Simulation summary

Q: What does r²SCAN give for a substitutional Te impurity at the Sb site in InGa4As4Sb (space group Imm2) (1 in 5)?
A: The lattice constant a is 4.148 Å, the lattice constant b is 4.133 Å, the lattice constant c is 29.46 Å, the mean distance from the doped site to its 4 nearest neighbours is 2.711 Å and the change in volume per atom is 0.909 %.

Q: What does HSE give for high-pressure clinoenstatite (MgSiO3)?
A: The lattice constant a is 9.427 Å, the lattice constant b is 8.853 Å, the lattice constant c is 5.010 Å and the β of the conventional cell is 103.1 °.

Task: estimate the r²SCAN result for a substitutional Ge impurity at the Zn site in monoclinic ZnWO4 (1 in 4).
Answer: lattice constant a 4.733 Å, lattice constant b 5.779 Å, lattice constant c 4.958 Å, mean distance from the doped site to its 6 nearest neighbours 2.212 Å and change in volume per atom 3.144 %

Task: estimate the r²SCAN result for LaPtAuSi2 (space group P4/nmm).
Answer: lattice constant a 4.346 Å, lattice constant c 10.02 Å, density 10.31 g/cm³, mean distance to the nearest neighbour 2.638 Å and shortest distance between two atoms 2.431 Å

Task: estimate the r2SCAN+rVV10 result for W3Se2Te4 (space group P3m1).
Answer: lattice constant a 3.451 Å and lattice constant c 21.49 Å

Task: estimate the r²SCAN result for Ti4Al3 (space group P63/m).
Answer: lattice constant a 7.624 Å, lattice constant c 4.519 Å, density 3.977 g/cm³, mean distance to the nearest neighbour 2.713 Å and shortest distance between two atoms 2.696 Å

Q: What does r²SCAN give for KLaSiS4 (space group P21)?
A: The lattice constant a is 6.622 Å, the lattice constant b is 6.682 Å and the lattice constant c is 8.705 Å.

Q: What does GGA-PBEsol give for a thin film exposing the (001) face of MoSi2 (about 8 Å thick)?
A: The lattice constant a is 3.190 Å, the mean distance to the nearest neighbour is 2.522 Å and the height between the outermost atoms is 6.268 Å.